Formula & Case & Functional & Remark & Result \\
\hline
phosphosilicate glass with one P to eight Si (modelled as Si32P4O74) & one Xe atom, at one cell's bottleneck, in a ring of 9 Si, 1 P and 10 O atoms, centred 2.21 Å from the nearest atom of the undisturbed glass, closest contact Xe to O 2.89 Å, at the transition state & r²SCAN+rVV10 & the glass is a bond-switching model & maximum guest harmonic frequency in the frozen-host approximation 160 cm⁻¹; 2nd highest harmonic frequency of the guest (host atoms fixed) 100 cm⁻¹ \\
I_ad on free-standing ML h-BN & - & DFT-HSE06 & such sites, shapes and spins missed their lab check & net magnetic moment from spin at q = +1 0.0 μB; nearest-neighbor distance of the I atom (to N) in the +1 charge state 2.14 Å; Bader charge on I (q = +1) 0.43 e; net magnetic moment from spin at q = 0 1 μB; nearest-neighbor distance of the I atom (to N) in the 0 charge state 3.07 Å; Bader charge on I (q = 0) -0.08 e \\
individual Cs atom on free-standing graphene with a pore-6 defect (six atoms of one ring removed) and 6 N substitutionals on the rim sites & - & HSE06+rVV10 on r²SCAN+rVV10 geometries & the same calculation in r2SCAN+rVV10 missed its lab check & depth of the deepest binding site below the free-atom energy (positive if bound) 4.37 eV; energy at the penetration transition state, referenced to the free atom -3.93 eV; ΔE at the most stable site, relative to an adatom on the defect-free sheet -2.72 eV; energy change from an adatom on the pristine sheet to the transition state for crossing the sheet -2.28 eV \\
the reaction BHI2* → BHI* + I* on Mo(321) & - & harmonic transition-state theory on optB88-vdW//rev-vdW-DF2 & the same calculation in rev-vdW-DF2 missed its lab check on barriers; no saddle, as the path falls straight to the products; further bonds break past the saddle & log10 k$_f$(200 °C) in s⁻¹ 12.1; log10 k$_f$(300 °C) in s⁻¹ 12.2; log10 k$_f$(400 °C) in s⁻¹ 12.3; lg(k$_{rev}$/s⁻¹) at 300 °C, site-normalised, unit coverages -14.2; log10 of the probability of reaction per surface impingement from the gas at 300 °C 0.0 \\